Computed values

With DFT (PBEsol), we obtain for Ni replacing Mn (Ni_Mn) in Mn₂Ga₅ (P4/mbm) (on 1 of 12 sublattice sites) a DOS near EF (about ±0.4 eV) of 0.459 states/eV per atom, a spin polarisation in the vicinity of the Fermi level of -19.90 %, a M_tot per cell of 21.33 Bohr magnetons and a largest on-site spin moment of 2.185 Bohr magnetons.
Calculations on Au₂Cu₃ (0001) (R3̄m) (10.7 Å slab) with DFT (r2SCAN) yield a ⟨dNN⟩ of 2.520 Å, a slab thickness between the outermost nuclei of 9.638 Å and a shortest interatomic distance of 2.432 Å.
With optB88-vdW, we obtain for Ca substituting for La in LaCu2Zn4 (I4/mmm) (1 in 4) (remark: doubtful: it includes the strain energy of another functional's geometry) an energy of substitution of -0.1 eV.
With PET-OMAD-S (machine-learned potential), we obtain for Pd₂Au₅Ag₂ (C2/m) a formation energy per atom of -0.1 eV per atom.
Calculations on Cu replacing Ni (Cu_Ni) (5-fold site) in YNi₃Si₃ (I4/mmm) (on 1 of 12 sublattice sites) with DFT (PBEsol) yield a DOS near EF (about ±0.4 eV) of 0.378 states/eV per atom.
With DFT (r2SCAN), we obtain for W substituting for Nb in Cs2AgNbSe4 (Fddd) (1 in 4) an a of 6.151 Å, a b of 14.71 Å, a length of lattice vector c of 25.54 Å, an average of the 4 shortest interatomic distances from the doping site of 2.385 Å and a change in cell volume per atom of -0.188 %.
Calculations on a neutral Ga vacancy (V_Ga) (site 3 of 6) in Ga₆P₃As₂Sb (Pmm2) (24-atom simulation cell) with SCAN+rVV10 (remark: doubtful: the moment doesn't fit the electron count, so bands are partly filled on this k-mesh) yield a M_tot per cell of 1.565 Bohr magnetons and a largest on-site spin moment of 0.187 Bohr magnetons.
Calculations on As substituting for Sb in Cu3SbSe4 (I-42m) (1 in 4) with DFT (r2SCAN) yield an energy of substitution of 0.4 eV.
With DFT (PBEsol), we obtain for a neutral O interstitial in Ru5Co (R32) (24-atom cell) a DOS near EF (about ±0.4 eV) of 0.932 states/eV per atom.
Calculations on the (010) surface of PtAg (Pmmn) (7.1 Å film) with HSEsol+SOC (remark: doubtful: it includes the strain energy of another functional's geometry) yield a surface energy of 1.4 J m-2.
Calculations on SrHN (110) (I4mm) (13.2 Å slab) with HISS yield a theoretical direct gap Eg,dir of 2.298 eV.
With PET-OMat-S (machine-learned potential), we obtain for the (110) surface of Pd2Cu (I4/mmm) (9.6 Å film) a surface energy of 1.5 J m-2.
Calculations on PdNi₅ (112̄0) (P6̄m2) (6.3 Å slab) with HISS (remark: doubtful: it includes the strain energy of another functional's geometry) yield a surface energy of 0.9 J m-2.
Calculations on LaAlOSe₂ (C2/m) with revM11 yield a theoretical band gap Eg of 6.2 eV.
With DD-r2SCANH, we obtain for ZnCrPO₅ (P1̄) a theoretical maximum gap around the Fermi energy of 5.182 eV, a theoretical ε(lowest unoccupied) − ε(highest occupied) of 5.182 eV and a largest on-site spin moment of 2.848 Bohr magnetons.
With PET-OMAD-S (machine-learned potential), we obtain for TaNb₂C₃ (P4/nmm) a formation energy per atom of -0.7 eV per atom.
Calculations on MgTi2C (R-3m) with hybrid DFT (HSE06) yield a DOS near EF (about ±0.4 eV) of 0.372 states/eV per atom.
Calculations on ScNi₂Zn (P4/mmm) with DFT-LDA yield a DOS near EF (about ±0.2 eV) of 0.448 states/eV per atom.
With DFT (r2SCAN), we obtain for TiTa₂Ge₂ (100) (P4/mbm) (13.4 Å slab) a work function of 4.3 eV.
With HSE06+D3(BJ), we obtain for HfTi₂Te₅Se (Cc) a DOS near EF (about ±0.4 eV) of 0.266 states/eV per atom.
Calculations on ScIrO₄ (P2₁/c) with hybrid DFT (HSE06) yield a theoretical band gap Eg of 0.0 eV.
Calculations on a (110) film of cadmium monoxide (≈11-Å-thick layer) with DFT (PBEsol) yield an E_vac − E_CBM of 4.8 eV.
Calculations on Nb replacing Ta (Nb_Ta) in TaWSi (Pnma) (on 1 of 8 sublattice sites) with hybrid DFT (HSE06) yield an energy of substitution of -0.2 eV.
With DFT (PBEsol), we obtain for InGa₅P₅As (Cm) a theoretical maximum gap around the Fermi energy of 0.503 eV and a theoretical ε(lowest unoccupied) − ε(highest occupied) of 0.503 eV.
With DFT (r2SCAN), we obtain for the (010) surface of LaCoC2 (Cc) (5.4 Å film) an ionization energy of 2.8 eV.
With DFT (r2SCAN), we obtain for a neutral H interstitial (Hᵢ) in Mg₄AlSn (P4/mmm) (24-atom simulation cell) a DOS near EF (about ±0.4 eV) of 0.280 states/eV per atom.
Calculations on Ta₈CoNi₃Al₁₂ (R3̄m) with MACE-MPA-0 (machine-learned potential) yield a bulk modulus of 186 GPa.
With DFT (PBEsol), we obtain for a neutral Ti antisite on the W site (Ti_W) (next to 2 Ti and 6 W) in Ti₃W₅ (C2/m) (supercell of 24 atoms, under titanium-rich conditions) an E_form of 0.1 eV.
Calculations on Cu₂Ge (100) (P4/nmm) (9.2 Å slab) with DFT (r2SCAN) yield a DOS near EF (about ±0.2 eV) of 0.466 states/eV per atom.
Calculations on MgYGe (001) (I4/mmm) (15.1 Å slab) with hybrid DFT (HSE06) yield a DOS near EF (about ±0.2 eV) of 0.257 states/eV per atom.
With DFT (r2SCAN), we obtain for Mg replacing W (Mg_W) in WAlO₄ (C2/m) (with 25% magnesium) a theoretical ε(lowest unoccupied) − ε(highest occupied) of 0.000 eV.
With DFT (PBEsol), we obtain for Zr₅MoRh₄ (P4/mmm) a min. optical phonon freq. at Γ (imag. as negative) of 44.24 cm⁻¹.